First-principles data

pseudomorphic Fe on Ir(100) / r²SCAN+rVV10 / epitaxial strain vs. relaxed bcc (100) of the film material (tension > 0): -5.0 %
Cu substituting for one Rh atom at a depth of 0.2 Å in Al/Rh-terminated RhAl(110) / r²SCAN+rVV10 on rescaled rev-vdW-DF2 geometries (remark: the same calculation in rev-vdW-DF2 missed its lab check on pure metals) / substitutional energy of Cu at the Rh site (μ_Cu and μ_Rh from the pure solids): 1.19 eV / seg. energy (ref. like site at depth 4.3 Å, negative favors this site): -0.95 eV
diffusion of the Mo self-interstitial along the (211) twin boundary in C11b MoSi2 / RPBE (remark: not checked against measurements; the defect's lowest form includes an antisite, and might come apart; may depend on the cell's width) / migration barrier E_m, [1-20] direction: 2.26 eV / migration barrier E_m, [21-5] direction: 2.26 eV / minimum migration barrier over directions, relative to the bulk value: 1.01 eV / migration barrier in the easiest direction minus the bulk's, plus the segregation energy: -3.90 eV
amorphous oxide of In and Ga in the atomic ratio 2:1, O atom (bonded to 3 In and 1 Ga; 3.22 Å from the defect) at an O vacancy (charge +2; the missing O was bonded to 3 In and 1 Ga; nearest metals Ga at 2.1 Å, In at 2.2 Å, In at 2.6 Å, In at 2.6 Å and Ga at 3.3 Å) / r²SCAN (remark: such values missed their lab check; a learned potential made the glass) / ¹⁷O quadrupolar coupling constant C_Q: 3.27 MHz / quadrupolar asymmetry parameter η_Q: 0.88
NO adspecies on the Si termination of NiSi2(111) / detailed balance with unit sticking on RPBE//rev-vdW-DF2 (remark: the same calculation in rev-vdW-DF2 missed its lab check on binding energies; the surface itself rearranges) / log₁₀ of the desorption rate coefficient in s⁻¹ at 200 °C: 7.6 / log₁₀ of the desorption rate coefficient in s⁻¹ at 300 °C: 9.3 / log₁₀ of the desorption rate coefficient in s⁻¹ at 400 °C: 10.4
interstitial Sr in OSG (SiCOH) (a quarter of bridging linkages CH2), Fermi energy at midgap / r²SCAN (remark: not checked against measurements; the glass is a bond-switching model) / equilibrium charge state: 2 e
wurtzite-type ZnO substituted with lithium on 8.33% of the cation sites and compensating oxygen vacancies on 4.17% of the oxygen sites, cell and ions relaxed to zero stress, single Zn44Li4O46 SQS cell / r²SCAN+rVV10 (remark: this method missed its lab check) / ε∞ (E ⊥ c): 4.20 / ε∞ (E ∥ c): 4.37
P42/nmc-phase Hf0.5Zr0.5O2 whose cation sites are 6.25% Gd and whose O sites are 1.56% vacant, the vacancies compensating the dopant, coherent with the (111) plane of the polar phase at +2% biaxial strain, in its own most stable orientation, one SQS supercell (Hf15Zr15Gd2O63) / PBEsol (remark: the same calculation in r2SCAN+rVV10 missed its lab check; the tetragonal cell is distorted, and is tetragonal only on average) / energy relative to the polar orthorhombic Pca2_1 film: 5.0 meV per formula unit
an isolated pair of neutral O and In atoms, lowest electronic state found, relative to the separate atoms / scalar-relativistic MP2 (remark: not checked against measurements) / interatomic potential energy U(r) at r = 1.8 Å: -3.196 eV
Si-terminated Mo3Si(110) surface with one Si atom at 3.2 Å depth replaced by Zn / rev-vdW-DF2 (remark: this method missed its lab check on pure metals) / substitutional energy of Zn at the Si site (μ_Zn and μ_Si from the pure solids): 1.08 eV
hexagonal LaMg2Cu9 in P6_3/mmc, hexagonal, r2SCAN-optimized geometry / LAK + Boltzmann transport with a constant mean free path (remark: the same calculation in r2SCAN missed its lab check) / initial slope dρ_H/dB of the ordinary Hall resistivity for B ∥ a at 295 K (negative if electron-like): 4.57 ×10⁻¹⁰ m³/C / ordinary part of the weak-field Hall coefficient at 295 K for H//c (R_H < 0 if electron-like): -1.67 ×10⁻¹⁰ m³/C / direction-averaged ordinary low-field Hall coefficient R_H at 295 K (negative for electrons): 2.49 ×10⁻¹⁰ m³/C
gaseous cyclopentadiene (CpH), C atom (bonded to 2 H and 2 C), in the isolated-molecule limit / HSE06 ΔSCF on r²SCAN+rVV10 geometries / vacuum-referenced C 1s core-level binding energy calibrated against one experimental peak: 290.97 eV / carbon 1s core-electron binding energy shift (ΔCEBE) from C bonded to 4 H in gaseous CH4: 0.13 eV